When Hf<sub>4</sub>InN<sub>3</sub> (space group P6<sub>3</sub>/mmc) is calculated with PBEsol, the N(E) within ~0.4 eV of E<sub>F</sub> is 0.242 states/eV per atom.

When Y<sub>6</sub>P<sub>2</sub>SbAs<sub>3</sub> (space group Cm) is calculated with HSE06, the N(E) within ~0.4 eV of E<sub>F</sub> is 0.088 states/eV per atom and the ΔE<sub>mix</sub> vs. P-3m1 Y<sub>3</sub>PSb<sub>2</sub> and P-3m1 Y<sub>3</sub>PAs<sub>2</sub> is 12.12 meV/atom.

When Na substituting for Ca in CaScNi<sub>2</sub>Al<sub>4</sub> (space group Amm2) (substituted fraction x = 1/4) is calculated with r2SCAN, the N(E) within ~0.4 eV of E<sub>F</sub> is 0.454 states/eV per atom.

We ran GAM on FeNi<sub>14</sub>Si (space group P4/mmm) and found that its N(E) within ~0.4 eV of E<sub>F</sub> is 1.226 states/eV per atom, its spin polarization near the Fermi level is -67.67 % and its largest single-site spin moment (m<sub>max</sub>) is 3.037 Bohr magnetons.

We ran PBEsol on Cl substituting for S in LaYPS (space group R3m) (substituted fraction x = 1/7) and found that its N(E) within ~0.4 eV of E<sub>F</sub> is 0.363 states/eV per atom.

When the neutral Ni self-interstitial in Pd<sub>4</sub>NiAlP (space group P4/mmm) (28-atom host supercell) is calculated with r2SCAN, the N(E) within ~0.4 eV of E<sub>F</sub> is 0.366 states/eV per atom.

When PuTa2Rh9 (space group P-3m1) is calculated with MS-PBEl, the N(E) within ~0.4 eV of E<sub>F</sub> is 0.903 states/eV per atom, the spin polarization near the Fermi level is 36.76 % and the largest single-site spin moment (m<sub>max</sub>) is 3.767 Bohr magnetons.

We ran AM05 on Cd substituting for Ga (site 2 of 2) in ordered Ga<sub>0.75</sub>Al<sub>0.25</sub>Sb (space group I222) (substituted fraction x = 1/9) and found that its N(E) within ~0.4 eV of E<sub>F</sub> is 0.385 states/eV per atom.

We ran PBEsol on Ga substituting for As in Hf4Bi2SbAs (space group P-3m1) (1 in 4) and found that its N(E) within ~0.4 eV of E<sub>F</sub> is 0.392 states/eV per atom.

When ZrIr2 (space group I41/amd) is calculated with MGGAC, the N(E) within ~0.4 eV of E<sub>F</sub> is 0.541 states/eV per atom.

We ran SOGGA on Pb substituting for Sn in RuCuSn<sub>4</sub> (space group Fmmm) (substituted fraction x = 1/16) and found that its N(E) within ~0.4 eV of E<sub>F</sub> is 0.395 states/eV per atom.

When ε-TaN (space group P-62m) is calculated with PBEsol, the N(E) within ~0.4 eV of E<sub>F</sub> is 0.104 states/eV per atom.

When Hf<sub>3</sub>Pt<sub>2</sub>PdZnIn<sub>2</sub> (space group Cm) is calculated with r2SCAN, the N(E) within ~0.4 eV of E<sub>F</sub> is 0.335 states/eV per atom.

When TaMo<sub>3</sub>Ge<sub>4</sub>Si<sub>4</sub> (space group Pm) is calculated with PBEsol, the N(E) within ~0.4 eV of E<sub>F</sub> is 0.214 states/eV per atom.

When Ba substituting for Sr in SrMgNiGa (space group R3m) (substituted fraction x = 1/8) is calculated with PBEsol, the N(E) within ~0.4 eV of E<sub>F</sub> is 0.669 states/eV per atom.

We ran r2SCAN+D3(BJ) on ordered PtS<sub>0.4</sub>Se<sub>1.2</sub>Te<sub>0.4</sub> (space group Cm) and found that its N(E) within ~0.4 eV of E<sub>F</sub> is 0.232 states/eV per atom.

When Cl substituting for Te in NbMoSe<sub>3</sub>Te (space group P-3m1) (substituted fraction x = 1/6) is calculated with r2SCAN+SOC, the N(E) within ~0.4 eV of E<sub>F</sub> is 0.384 states/eV per atom.

When Al substituting for Ga (next to 3 Pd, 2 Pt and 6 Ti) in Ti<sub>2</sub>PtPdGa<sub>2</sub> (space group P-6m2) (substituted fraction x = 1/12) is calculated with r2SCAN+SOC, the N(E) within ~0.4 eV of E<sub>F</sub> is 0.636 states/eV per atom.

We ran optB88-vdW on Ni substituting for Mn (next to 1 Co, 8 Fe and 5 Mn) in MnFeCoPt (space group P4mm) (Ni doping level: 16.7%) and found that its N(E) within ~0.4 eV of E<sub>F</sub> is 1.269 states/eV per atom, its spin polarization near the Fermi level is -8.92 %, its total spin moment per cell is 39.5 Bohr magnetons and its largest single-site spin moment (m<sub>max</sub>) is 2.941 Bohr magnetons.

We ran BEEF-vdW on Ru2B3 (space group P63/mmc) and found that its N(E) within ~0.4 eV of E<sub>F</sub> is 0.228 states/eV per atom.

We ran r2SCAN+D3(BJ) on a neutral Ne interstitial in hcp Ba (space group P63/mmc) (36-atom cell) and found that its N(E) within ~0.4 eV of E<sub>F</sub> is 1.710 states/eV per atom.

We ran TM on Sc<sub>2</sub>BiTe (space group C2/m) and found that its N(E) within ~0.4 eV of E<sub>F</sub> is 0.582 states/eV per atom.

We ran PBEsol on a neutral vacant Pt site in RhCo<sub>6</sub>Pt (space group P4/mmm) (32-atom host supercell) and found that its N(E) within ~0.4 eV of E<sub>F</sub> is 1.272 states/eV per atom, its spin polarization near the Fermi level is -49.05 %, its total spin moment per cell is 45.24 Bohr magnetons and its largest single-site spin moment (m<sub>max</sub>) is 1.807 Bohr magnetons.

When a neutral vacant W site (next to 2 S and 4 Se) in TaW<sub>3</sub>SSe<sub>7</sub> (space group Cm) (24-atom host supercell) is calculated with EV93 (remark: doubtful: the average over energy may be far from the value at the Fermi level itself, and can even change the other way), the N(E) within ~0.4 eV of E<sub>F</sub> is 0.399 states/eV per atom.